formula & symmetry & functional & magnetization M [μB per atom] & measured \\
\hline
EuBi2O4Br & P4/mmm & DFT (r2SCAN) & 0.0 & - \\
EuSn$_{3}$I$_{8}$ & R-3m & r²SCAN+rVV10 & 0.6 & - \\
LaMn2Ge2 & I4/mmm & DFT (r2SCAN) & 0.0 & saturation moment per atom = 0.6 μB (ThCr2Si2 type, powder, 4.2 K, at 20 kOe, Faraday method) \\
Na$_{4}$Ce$_{3}$MnSe$_{8}$ & R-3m & r²SCAN+rVV10 & 0.4 & - \\
ZnNiTcO$_{4}$ & P1 & r²SCAN+U & 0.0 & - \\
CuZnP$_{2}$O$_{7}$ & P2$_{1}$/c & DFT (r2SCAN) & 0.0 & - \\
Sr3CuPtO6 & C2/c & DFT (r2SCAN) & 0.0 & - \\
Rb$_{2}$CuI$_{2}$Cl$_{2}$ & Cmce & r²SCAN+rVV10 & 0.0 & - \\
CoZr$_{2}$S$_{4}$ & Cm & DFT (r2SCAN) & 0.1 & - \\
Eu$_{2}$AmMoO$_{6}$ & P-1 & r²SCAN+U & 2.1 & - \\
Rb3Ba2PuO6 & C2/m & r²SCAN+U & 0.2 & - \\
BaPbCu$_{2}$F$_{8}$ & I422 & DFT (r2SCAN) & 0.0 & - \\